Calculated properties

## W_4/α-Al2O3(0001) (clean surface), lowest-energy 3D or upright configuration
r2SCAN+rVV10 results
r_min(W-W) within the cluster: 2.42 Å
shortest adsorbate–O(surface) distance: 2.17 Å
total Bader charge of the cluster: 0.60 e
ms of the cluster (Hirshfeld, net): 0.0 Bohr magnetons
E_adh, frozen free-cluster reference (positive = bound): 6.83 eV